DFT results

| compound | case | functional | remark | initial-state chemical shift of the O 1s binding energy from its mean in the defect-free film [eV] | initial-state ΔBE(O 1s) vs. the same atom without the defect [eV] |
|---|---|---|---|---|---|
| amorphous Ga-Zn oxide (Ga:Zn = 1:2) | O atom (bonded to 4 Zn; 2.80 Å from the defect) at an O vacancy (charge 0; the missing O was bonded to 1 Ga and 3 Zn; nearest metals Zn at 1.4 Å, Zn at 1.8 Å, Zn at 1.8 Å, Ga at 3.2 Å and Zn at 3.2 Å) | r²SCAN | not checked against measurements; a learned potential made the glass; includes a lasting rearrangement of the glass; with the core hole its sign may differ | -0.38 | 0.21 |
| amorphous In-Ga-Zn oxide (In:Ga:Zn = 3:1:2) | O atom (bonded to 1 In and 2 Ga; 2.65 Å from the defect) at an O vacancy holding one H (charge -1; as H on metal; the missing O was bonded to 1 In and 2 Zn; nearest metals Zn at 1.8 Å, In at 1.9 Å, Zn at 1.9 Å, In at 3.1 Å and Ga at 3.5 Å) | r²SCAN | not checked against measurements; a learned potential made the glass; it may ionize in a larger cell; metals trap two of the electrons, and in HSE06 such forms are almost never as stable as charge +1; without the cell's charged background, about 0.2 eV higher per unit of positive charge; with the core hole its sign may differ | 0.48 | -0.27 |
| amorphous indium zinc oxide with an atomic In:Zn ratio of 1:2 | O atom (bonded to 1 In and 3 Zn; 3.98 Å from the defect) at interstitial H (charge -1; as H on metal; nearest metals Zn at 1.7 Å, Zn at 1.8 Å, In at 2.9 Å, Zn at 3.0 Å and Zn at 3.2 Å) | r²SCAN | not checked against measurements; a learned potential made the glass; usually not the lowest form at this charge; without the cell's charged background, about 0.2 eV higher per unit of positive charge; with the core hole its sign may differ | 0.05 | -0.04 |
| amorphous In-Zn oxide (In:Zn = 5:1) | O atom (bonded to 2 In and 1 Zn; 1.56 Å from the defect) at interstitial H (charge -1; as a hydroxyl; nearest metals Zn at 2.5 Å, Zn at 2.6 Å, In at 2.7 Å, In at 2.7 Å and In at 2.8 Å) | r²SCAN | not checked against measurements; a learned potential made the glass; it may ionize in a larger cell; metals trap two of the electrons, and in HSE06 such forms are almost never as stable as charge +1; without the cell's charged background, about 0.2 eV higher per unit of positive charge; with the core hole its sign may differ | -0.15 | 0.36 |
| amorphous 10:1:1 indium-gallium-zinc oxide | O atom (bonded to 4 In; 3.90 Å from the defect) at interstitial H (charge -1; as a hydroxyl; nearest metals In at 2.4 Å, In at 2.5 Å, In at 2.7 Å, In at 2.9 Å and Ga at 3.2 Å) | r²SCAN | not checked against measurements; a learned potential made the glass; it may ionize in a larger cell; metals trap two of the electrons, and in HSE06 such forms are almost never as stable as charge +1; includes a lasting rearrangement of the glass; without the cell's charged background, about 0.2 eV higher per unit of positive charge; with the core hole its sign may differ | 0.39 | -0.09 |
| amorphous In-Zn oxide (In:Zn = 2:1) | O atom (bonded to 4 In; 2.66 Å from the defect) at an O vacancy holding one H (charge +1; as H on metal; the missing O was bonded to 3 In; nearest metals In at 2.1 Å, In at 2.2 Å, In at 2.5 Å, Zn at 3.1 Å and Zn at 3.1 Å) | r²SCAN | not checked against measurements; a learned potential made the glass; without the cell's charged background, about 0.2 eV higher per unit of positive charge; with the core hole its sign may differ | 0.18 | 0.26 |
| amorphous 1:1:2 indium-gallium-zinc oxide | O atom (bonded to 1 In and 3 Zn; 2.93 Å from the defect) at an O vacancy (charge +2; the missing O was bonded to 4 Zn; nearest metals Zn at 1.9 Å, Zn at 2.2 Å, Zn at 2.4 Å, Zn at 2.7 Å and Zn at 2.9 Å) | r²SCAN | not checked against measurements; a learned potential made the glass; without the cell's charged background, about 0.2 eV higher per unit of positive charge; with the core hole its sign may differ | -0.14 | -0.13 |
| amorphous Ga-Zn oxide (Ga:Zn = 1:1) | O atom (bonded to 1 Ga and 2 Zn; 2.73 Å from the defect) at an O vacancy (charge 0; the missing O was bonded to 2 Ga and 1 Zn; nearest metals Ga at 1.4 Å, Zn at 1.8 Å, Ga at 2.0 Å, Zn at 3.1 Å and Zn at 3.2 Å) | r²SCAN | not checked against measurements; a learned potential made the glass; with the core hole its sign may differ | -0.37 | 0.19 |
| amorphous 4:1:1 indium-gallium-zinc oxide | O atom (bonded to 4 In; 3.96 Å from the defect) at interstitial H (charge -1; as a hydroxyl; nearest metals Zn at 2.4 Å, In at 2.5 Å, Zn at 2.7 Å, In at 2.8 Å and In at 3.0 Å) | r²SCAN | not checked against measurements; a learned potential made the glass; it may ionize in a larger cell; metals trap two of the electrons, and in HSE06 such forms are almost never as stable as charge +1; without the cell's charged background, about 0.2 eV higher per unit of positive charge; with the core hole its sign may differ | 0.49 | 0.04 |
| amorphous In2O3 | O atom (bonded to 4 In; 3.41 Å from the defect) at an O vacancy (charge +2; the missing O was bonded to 3 In; nearest metals In at 2.2 Å, In at 2.4 Å, In at 2.6 Å, In at 3.0 Å and In at 3.4 Å) | r²SCAN | not checked against measurements; a learned potential made the glass; without the cell's charged background, about 0.2 eV higher per unit of positive charge; with the core hole its sign may differ | 0.16 | 0.11 |
| amorphous 2:1:3 indium-gallium-zinc oxide | O atom (bonded to 3 In and 1 Zn; 2.61 Å from the defect) at an O vacancy holding one H (charge +1; as H on metal; the missing O was bonded to 3 In and 1 Zn; nearest metals In at 2.0 Å, In at 2.1 Å, Zn at 2.5 Å, In at 2.6 Å and Zn at 3.2 Å) | r²SCAN | not checked against measurements; a learned potential made the glass; without the cell's charged background, about 0.2 eV higher per unit of positive charge; with the core hole its sign may differ | 0.42 | 0.41 |
| amorphous 3:1:1 indium-gallium-zinc oxide | O atom (bonded to 2 In and 1 Zn; 3.88 Å from the defect) at an O vacancy (charge +2; the missing O was bonded to 3 In and 1 Zn; nearest metals In at 2.2 Å, In at 2.4 Å, Zn at 2.7 Å, In at 2.7 Å and Zn at 2.9 Å) | r²SCAN | not checked against measurements; a learned potential made the glass; without the cell's charged background, about 0.2 eV higher per unit of positive charge; with the core hole its sign may differ | 0.55 | 0.22 |
| amorphous 2:3:1 indium-gallium-zinc oxide | O atom (bonded to 2 In and 1 Zn; 2.97 Å from the defect) at an O vacancy (charge 0; the missing O was bonded to 2 Ga and 1 Zn; nearest metals Ga at 0.9 Å, Ga at 2.0 Å, Zn at 2.2 Å, Zn at 2.9 Å and Ga at 3.2 Å) | r²SCAN | not checked against measurements; a learned potential made the glass; includes a lasting rearrangement of the glass; with the core hole its sign may differ | -0.39 | 0.17 |
| amorphous indium gallium oxide with an atomic In:Ga ratio of 1:5 | O atom (bonded to 1 In and 2 Ga; 3.52 Å from the defect) at interstitial H (charge +1; as a hydroxyl; nearest metals Ga at 2.3 Å, Ga at 2.5 Å, In at 2.5 Å, Ga at 2.6 Å and Ga at 3.0 Å) | r²SCAN | not checked against measurements; a learned potential made the glass; without the cell's charged background, about 0.2 eV higher per unit of positive charge; with the core hole its sign may differ | -0.14 | -0.10 |
| amorphous indium zinc oxide with an atomic In:Zn ratio of 1:3 | O atom (bonded to 1 In and 3 Zn; 3.55 Å from the defect) at an O vacancy (charge +2; the missing O was bonded to 1 In and 3 Zn; nearest metals Zn at 2.1 Å, Zn at 2.1 Å, In at 2.5 Å, Zn at 2.8 Å and In at 3.3 Å) | r²SCAN | not checked against measurements; a learned potential made the glass; without the cell's charged background, about 0.2 eV higher per unit of positive charge; with the core hole its sign may differ | 0.67 | 0.17 |
| amorphous 1:4:1 indium-gallium-zinc oxide | O atom (bonded to 3 Ga; to 2 Ga without the defect; 3.47 Å from the defect) at an O vacancy (charge 0; the missing O was bonded to 3 Ga; nearest metals Ga at 1.4 Å, Ga at 1.7 Å, Ga at 2.0 Å, Ga at 3.3 Å and Ga at 3.7 Å) | r²SCAN | not checked against measurements; a learned potential made the glass; includes a lasting rearrangement of the glass; with the core hole its sign may differ | 0.72 | 0.85 |
| amorphous Ga2O3 | O atom (bonded to 3 Ga; 2.76 Å from the defect) at an O vacancy holding two H (charge +2; as one H on metal and a hydroxyl; the missing O was bonded to 3 Ga; nearest metals Ga at 1.9 Å, Ga at 2.3 Å, Ga at 2.5 Å, Ga at 2.7 Å and Ga at 2.9 Å) | r²SCAN | not checked against measurements; a learned potential made the glass; without the cell's charged background, about 0.2 eV higher per unit of positive charge; with the core hole its sign may differ | 0.48 | 0.01 |
| amorphous indium gallium oxide with an atomic In:Ga ratio of 1:2 | O atom (bonded to 2 In and 1 Ga; to 1 In and 2 Ga without the defect; 2.45 Å from the defect) at interstitial H (charge -1; as a hydroxyl; nearest metals Ga at 2.3 Å, Ga at 2.4 Å, Ga at 2.6 Å, Ga at 3.0 Å and In at 3.3 Å) | r²SCAN | not checked against measurements; a learned potential made the glass; metals trap two of the electrons, and in HSE06 such forms are almost never as stable as charge +1; without the cell's charged background, about 0.2 eV higher per unit of positive charge; with the core hole its sign may differ | -0.29 | -0.50 |
| amorphous indium gallium oxide with an atomic In:Ga ratio of 2:1 | O atom (bonded to 1 In and 2 Ga; 2.39 Å from the defect) at an O vacancy holding one H (charge -1; as H on metal; the missing O was bonded to 2 In and 2 Ga; nearest metals In at 1.6 Å, In at 2.0 Å, Ga at 2.2 Å, Ga at 3.0 Å and Ga at 3.3 Å) | r²SCAN | not checked against measurements; a learned potential made the glass; it may ionize in a larger cell; metals trap two of the electrons, and in HSE06 such forms are almost never as stable as charge +1; includes a lasting rearrangement of the glass; without the cell's charged background, about 0.2 eV higher per unit of positive charge; with the core hole its sign may differ | -0.22 | -0.38 |
| amorphous indium zinc oxide with an atomic In:Zn ratio of 1:5 | O atom (bonded to 1 In and 3 Zn; 3.32 Å from the defect) at an O vacancy holding two H (charge +2; as one H on metal and a hydroxyl; the missing O was bonded to 4 Zn; nearest metals Zn at 1.7 Å, Zn at 2.0 Å, Zn at 2.2 Å, Zn at 2.6 Å and In at 3.1 Å) | r²SCAN | not checked against measurements; a learned potential made the glass; includes a lasting rearrangement of the glass; without the cell's charged background, about 0.2 eV higher per unit of positive charge; with the core hole its sign may differ | 0.52 | -0.10 |
| amorphous gallium zinc oxide with an atomic Ga:Zn ratio of 5:1 | O atom (bonded to 3 Ga; 2.77 Å from the defect) at interstitial H (charge -1; as H on metal; nearest metals Ga at 1.6 Å, Ga at 1.7 Å, Ga at 2.8 Å, Ga at 3.0 Å and Ga at 3.1 Å) | r²SCAN | not checked against measurements; a learned potential made the glass; usually not the lowest form at this charge; without the cell's charged background, about 0.2 eV higher per unit of positive charge; with the core hole its sign may differ | -0.39 | -0.05 |
| amorphous indium gallium oxide with an atomic In:Ga ratio of 1:1 | O atom (bonded to 3 In and 1 Ga; 2.54 Å from the defect) at interstitial H (charge +1; as a hydroxyl; nearest metals Ga at 2.4 Å, Ga at 2.5 Å, In at 2.6 Å, In at 2.6 Å and In at 2.7 Å) | r²SCAN | not checked against measurements; a learned potential made the glass; without the cell's charged background, about 0.2 eV higher per unit of positive charge; with the core hole its sign may differ | -0.54 | -0.08 |
| amorphous 2:1:2 indium-gallium-zinc oxide | O atom (neighbours Zn at 1.96 Å (which has 4 O), Ga at 2.04 Å (5 O), In at 2.11 Å (6 O), Zn at 2.24 Å (5 O); 3.94 Å from the defect) at an O vacancy holding two H (charge 0; as two H on metals; the missing O was bonded to 2 In and 1 Zn; nearest metals Zn at 2.0 Å, In at 2.1 Å, Zn at 2.9 Å, In at 3.1 Å and Zn at 3.4 Å) | r²SCAN | not checked against measurements; a learned potential made the glass; includes a lasting rearrangement of the glass; with the core hole its sign may differ | -0.24 | 0.53 |
| amorphous gallium zinc oxide with an atomic Ga:Zn ratio of 2:1 | O atom (bonded to 2 Ga and 1 Zn; 2.87 Å from the defect) at interstitial H (charge -1; as H on metal; nearest metals Zn at 1.6 Å, Ga at 1.9 Å, Ga at 2.9 Å, Ga at 2.9 Å and Ga at 3.0 Å) | r²SCAN | not checked against measurements; a learned potential made the glass; usually not the lowest form at this charge; without the cell's charged background, about 0.2 eV higher per unit of positive charge; with the core hole its sign may differ | -0.45 | -0.31 |
| amorphous indium gallium oxide with an atomic In:Ga ratio of 3:1 | O atom (bonded to 2 In and 1 Ga; to 3 In and 1 Ga without the defect; 2.84 Å from the defect) at an O vacancy with one H 3.7 Å away (charge -1; as H on metal; the missing O was bonded to 2 In and 1 Ga; the metals nearest to the vacant site are In at 2.0 Å, In at 2.0 Å, In at 3.4 Å, In at 3.4 Å and In at 3.5 Å) | r²SCAN | not checked against measurements; a learned potential made the glass; metals trap two of the electrons, and in HSE06 such forms are almost never as stable as charge +1; without the cell's charged background, about 0.2 eV higher per unit of positive charge; with the core hole its sign may differ | -0.18 | -0.14 |
| amorphous 2:1:1 indium-gallium-zinc oxide | O atom (bonded to 2 In and 1 Ga; to 3 In and 1 Ga without the defect; 2.68 Å from the defect) at an O vacancy holding two H (charge +2; as one H on metal and a hydroxyl; the missing O was bonded to 1 In, 2 Ga and 1 Zn; nearest metals Ga at 1.7 Å, Zn at 2.0 Å, In at 2.2 Å, Ga at 2.9 Å and In at 3.8 Å) | r²SCAN | not checked against measurements; a learned potential made the glass; without the cell's charged background, about 0.2 eV higher per unit of positive charge; with the core hole its sign may differ | 0.17 | 0.18 |
| amorphous 1:1:4 indium-gallium-zinc oxide | O atom (bonded to 1 In and 3 Zn; 3.94 Å from the defect) at an O vacancy with one H 2.1 Å away (charge -1; as H on metal; the missing O was bonded to 1 Ga and 2 Zn; the metals nearest to the vacant site are Ga at 1.5 Å, Zn at 1.6 Å, Zn at 1.9 Å, Ga at 3.3 Å and Zn at 3.4 Å) | r²SCAN | not checked against measurements; a learned potential made the glass; it may ionize in a larger cell; metals trap two of the electrons, and in HSE06 such forms are almost never as stable as charge +1; without the cell's charged background, about 0.2 eV higher per unit of positive charge; with the core hole its sign may differ | 0.01 | -0.16 |
| amorphous 3:2:1 indium-gallium-zinc oxide | O atom (bonded to 3 In and 1 Ga; 3.09 Å from the defect) (the lower in shift of 2 such) at interstitial H (charge +1; as a hydroxyl; nearest metals Ga at 2.4 Å, In at 2.6 Å, Ga at 2.7 Å, Ga at 3.1 Å and Ga at 3.2 Å) | r²SCAN | not checked against measurements; a learned potential made the glass; includes a lasting rearrangement of the glass; without the cell's charged background, about 0.2 eV higher per unit of positive charge; with the core hole its sign may differ | 0.07 | 0.14 |